Computed values

1. alpha-SnO (P4/nmm), -1% biaxial strain in the (001) plane: rVV10 a-axis lattice constant 3.851 Å, c lattice constant 4.996 Å, crystal density 6.037 g/cm3, average distance from each atom to its closest neighbor 2.257 Å, minimum first-shell distance around O 2.257 Å, longest O–neighbour distance in the first coordination sphere 2.257 Å; vs experiment: unstrained SnO (P4/nmm): density = 6.4465 g/cm³ (273 K, specific gravity, calcined at 300 C); unstrained SnO (tP4, P4/nmm): a = 3.81 Å